First-principles data

Compound & System & Method & Remark & Segregation energy from a substitutional site in bulk IrAl (negative if bound) [eV] \\
\hline
Si substituting for Al at the metastable form of the coincidence interface of IrAl(110) with O-terminated α-quartz SiO2(0001) & substitutional on Al (1.6 Å from the interface plane, one solute per 1.27 nm²), 10:6 commensurate cells, misorientation 0°, SiO2 strains 1.4% and -0.6% & r²SCAN & not checked against measurements; an idealized interface, with no sites tried inside the SiO2; the partner has distorted; the clean interface may be only metastable; the host has moments that may be an artifact & -1.43 \\